transition-state theory with Eckart tunneling on ωB97M-V//ωB97X-D3(BJ) predicts that the gas-phase ligand exchange MoH2(EtCp)2 + Zn(C2H5)2 → MoH(C2H5)(EtCp)2 + ZnH(C2H5) (remark: not checked against measurements) has a common logarithm of the limiting high-pressure reaction probability per collision at 100 °C of -33.4, a common logarithm of the limiting high-pressure reaction probability per collision at 200 °C of -27.8, a common logarithm of the limiting high-pressure reaction probability per collision at 300 °C of -24.2 and a common logarithm of the limiting high-pressure reaction probability per collision at 400 °C of -21.6.
transition-state theory with Eckart tunneling on ωB97M-V//ωB97X-D3(BJ) gives the gas-phase silylation reaction In(CH₃)₃ + Si₂Cl₆ → In(SiCl₃)(CH₃)₂ + SiCl₃CH₃ (remark: not checked against measurements; a lower saddle may exist) a common logarithm of the limiting high-pressure reaction probability per collision at 100 °C of -19.4, a common logarithm of the limiting high-pressure reaction probability per collision at 200 °C of -16.7, a common logarithm of the limiting high-pressure reaction probability per collision at 300 °C of -15.0 and a common logarithm of the limiting high-pressure reaction probability per collision at 400 °C of -13.7.
transition-state theory with Eckart tunneling on ωB97M-V//ωB97X-D3(BJ) predicts that the gas-phase conversion of Si(CH₃)₂(OH)₂ to Si(CH₃)(OH)₃ via protonolysis by H₂O with release of CH₄ (remark: this method missed its lab check on rates) has a common logarithm of the limiting high-pressure reaction probability per collision at 100 °C of -28.4, a common logarithm of the limiting high-pressure reaction probability per collision at 200 °C of -23.7, a common logarithm of the limiting high-pressure reaction probability per collision at 300 °C of -20.6 and a common logarithm of the limiting high-pressure reaction probability per collision at 400 °C of -18.3.
transition-state theory with Eckart tunneling on ωB97M-V//ωB97X-D3(BJ) gives the vapor-phase ligand metathesis of Ga(C₂H₅)₃ with GeH₄ giving GaH(C₂H₅)₂ and GeH₃CH₂CH₃ (remark: not checked against measurements) a common logarithm of the limiting high-pressure reaction probability per collision at 100 °C of -23.3, a common logarithm of the limiting high-pressure reaction probability per collision at 200 °C of -19.4, a common logarithm of the limiting high-pressure reaction probability per collision at 300 °C of -16.8 and a common logarithm of the limiting high-pressure reaction probability per collision at 400 °C of -14.9.
transition-state theory with Eckart tunneling on ωB97M-V//ωB97X-D3(BJ) predicts that the gas-phase protolysis WOF4 + HN(CH3)2 → WO(N(CH3)2)F3 + HF (remark: this method missed its lab check on rates) has a common logarithm of the limiting high-pressure reaction probability per collision at 100 °C of -8.3, a common logarithm of the limiting high-pressure reaction probability per collision at 200 °C of -7.5, a common logarithm of the limiting high-pressure reaction probability per collision at 300 °C of -7.0 and a common logarithm of the limiting high-pressure reaction probability per collision at 400 °C of -6.6.
transition-state theory with Eckart tunneling on ωB97M-V//ωB97X-D3(BJ) predicts that the gas-phase protolysis Sn(CH3)(OH)3 + H2O → Sn(OH)4 + CH4 (remark: this method missed its lab check on rates) has a common logarithm of the limiting high-pressure reaction probability per collision at 100 °C of -22.7, a common logarithm of the limiting high-pressure reaction probability per collision at 200 °C of -19.2, a common logarithm of the limiting high-pressure reaction probability per collision at 300 °C of -16.7 and a common logarithm of the limiting high-pressure reaction probability per collision at 400 °C of -14.9.
transition-state theory with Eckart tunneling on ωB97M-V//ωB97X-D3(BJ) gives the homogeneous gas reaction in which Ru(CH₂CHCH₂)₂ oxidatively adds N₂H₄ to afford Ru(CH₂CHCH₂)₂(NH₂)₂ (remark: this method missed its lab check on rates; spin-contaminated; may be far slower at low pressure) a common logarithm of the limiting high-pressure reaction probability per collision at 100 °C of -9.9, a common logarithm of the limiting high-pressure reaction probability per collision at 200 °C of -9.1, a common logarithm of the limiting high-pressure reaction probability per collision at 300 °C of -8.5 and a common logarithm of the limiting high-pressure reaction probability per collision at 400 °C of -8.0.
transition-state theory with Eckart tunneling on ωB97M-V//ωB97X-D3(BJ) gives the oxygen-transfer redox reaction IrCl₃(g) + N₂O(g) → IrOCl₃(g) + N₂(g) (remark: this method missed its lab check on rates; needs a change of spin, so may be far slower; strong spin-orbit coupling is left out; a far lower saddle may exist) a log10 reaction probability per collision (100 °C, triplet channel, high-pressure limit) of -11.0, a log10 reaction probability per collision (200 °C, triplet channel, high-pressure limit) of -9.5, a log10 reaction probability per collision (300 °C, triplet channel, high-pressure limit) of -8.5 and a log10 reaction probability per collision (400 °C, triplet channel, high-pressure limit) of -7.7.
transition-state theory with Eckart tunneling on ωB97M-V//ωB97X-D3(BJ) gives the vapor-phase ligand metathesis of GaF₃ with SiCl(CH₃)₃ giving GaClF₂ and SiF(CH₃)₃ (remark: not checked against measurements; overstated, as the saddle lies below the reactants) a common logarithm of the limiting high-pressure reaction probability per collision at 100 °C of -0.7, a common logarithm of the limiting high-pressure reaction probability per collision at 200 °C of -1.6, a common logarithm of the limiting high-pressure reaction probability per collision at 300 °C of -2.2 and a common logarithm of the limiting high-pressure reaction probability per collision at 400 °C of -2.6.
transition-state theory with Eckart tunneling on ωB97M-V//ωB97X-D3(BJ) gives the vapor-phase ligand metathesis of VOCl₃ with SiH₂Cl₂ giving VH(O)Cl₂ and SiHCl₃ (remark: not checked against measurements) a common logarithm of the limiting high-pressure reaction probability per collision at 100 °C of -19.7, a common logarithm of the limiting high-pressure reaction probability per collision at 200 °C of -16.8, a common logarithm of the limiting high-pressure reaction probability per collision at 300 °C of -14.8 and a common logarithm of the limiting high-pressure reaction probability per collision at 400 °C of -13.5.
transition-state theory with Eckart tunneling on ωB97M-V//ωB97X-D3(BJ) gives the gas-phase protolysis TaH3Cp2 + HCl → TaH2Cp2Cl + H2 (remark: this method missed its lab check on rates) a common logarithm of the limiting high-pressure reaction probability per collision at 100 °C of -13.1, a common logarithm of the limiting high-pressure reaction probability per collision at 200 °C of -11.0, a common logarithm of the limiting high-pressure reaction probability per collision at 300 °C of -9.6 and a common logarithm of the limiting high-pressure reaction probability per collision at 400 °C of -8.6.
transition-state theory with Eckart tunneling on ωB97M-V//ωB97X-D3(BJ) gives the gas-phase oxidative addition CoH(PF3)3 + H2 → CoH3(PF3)3 (remark: this method missed its lab check on rates; in ωB97M-V at 300 °C it's limited by collisions, so only an upper bound; overstated, as the saddle lies below the reactants; may be far slower at low pressure) a common logarithm of the limiting high-pressure reaction probability per collision at 100 °C of 0.0, a common logarithm of the limiting high-pressure reaction probability per collision at 200 °C of 0.0, a common logarithm of the limiting high-pressure reaction probability per collision at 300 °C of 0.0 and a common logarithm of the limiting high-pressure reaction probability per collision at 400 °C of 0.0.
transition-state theory with Eckart tunneling on ωB97M-V//ωB97X-D3(BJ) predicts that the gas-phase abstraction Cu(P(CH3)3)(acac) + Cl → Cu(P(CH2)(CH3)2)(acac) + HCl (acac: acetylacetonate) (remark: not checked against measurements; overstated, as the saddle lies below the reactants; the pair may be trapped as a complex) has a common logarithm of the limiting high-pressure reaction probability per collision at 100 °C of -0.3, a common logarithm of the limiting high-pressure reaction probability per collision at 200 °C of -0.8, a common logarithm of the limiting high-pressure reaction probability per collision at 300 °C of -1.2 and a common logarithm of the limiting high-pressure reaction probability per collision at 400 °C of -1.5.
transition-state theory with Eckart tunneling on ωB97M-V//ωB97X-D3(BJ) gives the homogeneous gas reaction in which W(CO)₅ oxidatively adds HF to afford WHF(CO)₅ (remark: this method missed its lab check on rates; may be far slower at low pressure) a common logarithm of the limiting high-pressure reaction probability per collision at 100 °C of -10.5, a common logarithm of the limiting high-pressure reaction probability per collision at 200 °C of -9.0, a common logarithm of the limiting high-pressure reaction probability per collision at 300 °C of -8.0 and a common logarithm of the limiting high-pressure reaction probability per collision at 400 °C of -7.3.
transition-state theory with Eckart tunneling on ωB97M-V//ωB97X-D3(BJ) predicts that the gas-phase abstraction pathway from RhH(CO)₄ + F to Rh(CO)₄ + HF (remark: not checked against measurements; in ωB97M-V at 300 °C it's limited by collisions, so only an upper bound; overstated, as the saddle lies below the reactants) has a common logarithm of the limiting high-pressure reaction probability per collision at 100 °C of 0.0, a common logarithm of the limiting high-pressure reaction probability per collision at 200 °C of 0.0, a common logarithm of the limiting high-pressure reaction probability per collision at 300 °C of 0.0 and a common logarithm of the limiting high-pressure reaction probability per collision at 400 °C of 0.0.
transition-state theory with Eckart tunneling on ωB97M-V//ωB97X-D3(BJ) predicts that the gas-phase ligand exchange Al(CH3CH(CH3)O)(CH3)2 + SiCl(CH3)3 → Al(CH3)2Cl + Si(CH3)3(OCH(CH3)2) (remark: not checked against measurements; overstated, as the saddle lies below the reactants) has a common logarithm of the limiting high-pressure reaction probability per collision at 100 °C of -5.9, a common logarithm of the limiting high-pressure reaction probability per collision at 200 °C of -6.3, a common logarithm of the limiting high-pressure reaction probability per collision at 300 °C of -6.4 and a common logarithm of the limiting high-pressure reaction probability per collision at 400 °C of -6.6.
transition-state theory with Eckart tunneling on ωB97M-V//ωB97X-D3(BJ) predicts that the gas-phase conversion of Nb(CH₃)₃Cl₂ to Nb(CH₃O)(CH₃)₂Cl₂ via protonolysis by CH₃OH with release of CH₄ (remark: this method missed its lab check on rates) has a common logarithm of the limiting high-pressure reaction probability per collision at 100 °C of -10.3, a common logarithm of the limiting high-pressure reaction probability per collision at 200 °C of -9.4, a common logarithm of the limiting high-pressure reaction probability per collision at 300 °C of -8.7 and a common logarithm of the limiting high-pressure reaction probability per collision at 400 °C of -8.2.
transition-state theory with Eckart tunneling on ωB97M-V//ωB97X-D3(BJ) gives the gas-phase conversion of TaH(CH₃O)₄ to TaH₂(CH₃O)₃ via protonolysis by H₂ with release of CH₃OH (remark: this method missed its lab check on rates) a common logarithm of the limiting high-pressure reaction probability per collision at 100 °C of -20.9, a common logarithm of the limiting high-pressure reaction probability per collision at 200 °C of -17.2, a common logarithm of the limiting high-pressure reaction probability per collision at 300 °C of -14.9 and a common logarithm of the limiting high-pressure reaction probability per collision at 400 °C of -13.2.
transition-state theory with Eckart tunneling on ωB97M-V//ωB97X-D3(BJ) predicts that the gas-phase protolysis Rh(CH3O)2F4 + CH3OH → Rh(CH3O)3F3 + HF (remark: this method missed its lab check on rates) has a common logarithm of the limiting high-pressure reaction probability per collision at 100 °C of -8.5, a common logarithm of the limiting high-pressure reaction probability per collision at 200 °C of -7.7, a common logarithm of the limiting high-pressure reaction probability per collision at 300 °C of -7.1 and a common logarithm of the limiting high-pressure reaction probability per collision at 400 °C of -6.7.
transition-state theory with Eckart tunneling on ωB97M-V//ωB97X-D3(BJ) gives the vapor-phase ligand metathesis of SnH₃Cl with AlH₃ giving SnH₄ and AlH₂Cl (remark: not checked against measurements; overstated, as the saddle lies below the reactants) a common logarithm of the limiting high-pressure reaction probability per collision at 100 °C of 0.0, a common logarithm of the limiting high-pressure reaction probability per collision at 200 °C of -0.2, a common logarithm of the limiting high-pressure reaction probability per collision at 300 °C of -0.5 and a common logarithm of the limiting high-pressure reaction probability per collision at 400 °C of -0.9.
transition-state theory with Eckart tunneling on ωB97M-V//ωB97X-D3(BJ) (ωB97X-V for some structures) gives the vapor-phase ligand metathesis of WHCl₄ with SiH₄ giving WH₂Cl₃ and SiH₃Cl (remark: not checked against measurements; strong spin-orbit coupling is left out) a common logarithm of the limiting high-pressure reaction probability per collision at 100 °C of -10.5, a common logarithm of the limiting high-pressure reaction probability per collision at 200 °C of -9.2, a common logarithm of the limiting high-pressure reaction probability per collision at 300 °C of -8.4 and a common logarithm of the limiting high-pressure reaction probability per collision at 400 °C of -7.8.
transition-state theory with Eckart tunneling on ωB97M-V//ωB97X-D3(BJ) gives the gas-phase insertion pathway from Si(CH₃)₄ + SiHCl to CH₃SiHClSi(CH₃)₂CH₃ (remark: this method missed its lab check on rates; may be far slower at low pressure) a common logarithm of the limiting high-pressure reaction probability per collision at 100 °C of -15.5, a common logarithm of the limiting high-pressure reaction probability per collision at 200 °C of -13.4, a common logarithm of the limiting high-pressure reaction probability per collision at 300 °C of -11.9 and a common logarithm of the limiting high-pressure reaction probability per collision at 400 °C of -10.9.
transition-state theory with Eckart tunneling on ωB97M-V//ωB97X-D3(BJ) gives the vapor-phase ligand metathesis of TiF₄ with SiCl(CH₃)₃ giving TiClF₃ and SiF(CH₃)₃ (remark: not checked against measurements) a common logarithm of the limiting high-pressure reaction probability per collision at 100 °C of -15.1, a common logarithm of the limiting high-pressure reaction probability per collision at 200 °C of -13.1, a common logarithm of the limiting high-pressure reaction probability per collision at 300 °C of -11.8 and a common logarithm of the limiting high-pressure reaction probability per collision at 400 °C of -10.8.
transition-state theory with Eckart tunneling on ωB97M-V//ωB97X-D3(BJ) gives the gas-phase conversion of Si(OCH₃)₃(OH) to Si(OCH₃)₂(OH)₂ via protonolysis by H₂O with release of CH₃OH (remark: this method missed its lab check on rates) a common logarithm of the limiting high-pressure reaction probability per collision at 100 °C of -17.4, a common logarithm of the limiting high-pressure reaction probability per collision at 200 °C of -14.9, a common logarithm of the limiting high-pressure reaction probability per collision at 300 °C of -13.3 and a common logarithm of the limiting high-pressure reaction probability per collision at 400 °C of -12.1.
transition-state theory with Eckart tunneling on ωB97M-V//ωB97X-D3(BJ) gives the gas-phase ligand exchange GeCl4 + GeH4 → GeHCl3 + GeH3Cl (remark: not checked against measurements) a common logarithm of the limiting high-pressure reaction probability per collision at 100 °C of -29.4, a common logarithm of the limiting high-pressure reaction probability per collision at 200 °C of -23.9, a common logarithm of the limiting high-pressure reaction probability per collision at 300 °C of -20.3 and a common logarithm of the limiting high-pressure reaction probability per collision at 400 °C of -17.8.
transition-state theory with Eckart tunneling on ωB97M-V//ωB97X-D3(BJ) predicts that the gas-phase protolysis InCl3 + CH3C(O)OH → In(CH3C(O)O)Cl2 + HCl (remark: this method missed its lab check on rates; overstated, as the saddle lies below the reactants) has a common logarithm of the limiting high-pressure reaction probability per collision at 100 °C of -3.7, a common logarithm of the limiting high-pressure reaction probability per collision at 200 °C of -4.0, a common logarithm of the limiting high-pressure reaction probability per collision at 300 °C of -4.1 and a common logarithm of the limiting high-pressure reaction probability per collision at 400 °C of -4.2.
transition-state theory with Eckart tunneling on ωB97M-V//ωB97X-D3(BJ) predicts that the gas-phase silylation reaction SnCl₄ + Si₂Cl₆ → Sn(SiCl₃)Cl₃ + SiCl₄ (remark: not checked against measurements) has a common logarithm of the limiting high-pressure reaction probability per collision at 100 °C of -42.7, a common logarithm of the limiting high-pressure reaction probability per collision at 200 °C of -34.9, a common logarithm of the limiting high-pressure reaction probability per collision at 300 °C of -29.8 and a common logarithm of the limiting high-pressure reaction probability per collision at 400 °C of -26.2.
transition-state theory with Eckart tunneling on ωB97M-V//ωB97X-D3(BJ) predicts that the gas-phase reaction MoH2Cp2 + cyclo[CH2SiH2CH2SiH2] → MoH(CH2SiH2CH2SiH3)Cp2 (second reactant: a molecular model of a carbosilane ring of two Si; surface modeled: a low-k organosilicate) (remark: not checked against measurements) has a common logarithm of the limiting high-pressure reaction probability per collision at 100 °C of -39.8, a common logarithm of the limiting high-pressure reaction probability per collision at 200 °C of -32.5, a common logarithm of the limiting high-pressure reaction probability per collision at 300 °C of -27.7 and a common logarithm of the limiting high-pressure reaction probability per collision at 400 °C of -24.3.
transition-state theory with Eckart tunneling on ωB97M-V//ωB97X-D3(BJ) gives the gas-phase ligand exchange via proton transfer RhF₆ + HN(CH₃)₂ → Rh(N(CH₃)₂)F₅ + HF (remark: this method missed its lab check on rates; in ωB97M-V at 300 °C it's limited by collisions, so only an upper bound; needs a change of spin, so may be far slower; overstated, as the saddle lies below the reactants) a common logarithm of the reaction probability per collision, high-pressure limit, 100 °C, quartet path of 0.0, a common logarithm of the reaction probability per collision, high-pressure limit, 200 °C, quartet path of 0.0, a common logarithm of the reaction probability per collision, high-pressure limit, 300 °C, quartet path of 0.0 and a common logarithm of the reaction probability per collision, high-pressure limit, 400 °C, quartet path of 0.0.
transition-state theory with Eckart tunneling on ωB97M-V//ωB97X-D3(BJ) gives the gas-phase protolysis GeH4 + CH3CH2OH → GeH3OCH2CH3 + H2 (remark: this method missed its lab check on rates) a common logarithm of the limiting high-pressure reaction probability per collision at 100 °C of -27.9, a common logarithm of the limiting high-pressure reaction probability per collision at 200 °C of -22.9, a common logarithm of the limiting high-pressure reaction probability per collision at 300 °C of -19.6 and a common logarithm of the limiting high-pressure reaction probability per collision at 400 °C of -17.2.
transition-state theory with Eckart tunneling on ωB97M-V//ωB97X-D3(BJ) predicts that the gas-phase silylation GeCl4 + Si2Cl6 → GeCl3SiCl3 + SiCl4 (remark: not checked against measurements) has a common logarithm of the limiting high-pressure reaction probability per collision at 100 °C of -47.8, a common logarithm of the limiting high-pressure reaction probability per collision at 200 °C of -38.9, a common logarithm of the limiting high-pressure reaction probability per collision at 300 °C of -33.1 and a common logarithm of the limiting high-pressure reaction probability per collision at 400 °C of -28.9.
transition-state theory with Eckart tunneling on ωB97M-V//ωB97X-D3(BJ) predicts that the gas-phase ligand exchange RhCl3 + Si2H6 → RhHCl2 + SiH3SiH2Cl (remark: not checked against measurements; in ωB97M-V at 300 °C it's limited by collisions, so only an upper bound; a ground state's spin is unsure; needs a change of spin, so may be far slower; overstated, as the saddle lies below the reactants; a path in another spin may be far faster) has a log10 reaction probability per collision (100 °C, triplet channel, high-pressure limit) of 0.0, a log10 reaction probability per collision (200 °C, triplet channel, high-pressure limit) of 0.0, a log10 reaction probability per collision (300 °C, triplet channel, high-pressure limit) of -0.1 and a log10 reaction probability per collision (400 °C, triplet channel, high-pressure limit) of -0.4.